DFT results

rigid-ion Morse (force field) predicts that ZnSiO3 (Ibam) has a relative energy vs. the Cm polymorph of -233.7 meV per atom.
RPBE gives an isolated sheet of BiSb3S6 (remark: doubtful: it relaxed to a cell whose proportions differ from the given one's by over 8%) a formation energy per atom of -0.22 eV atom⁻¹.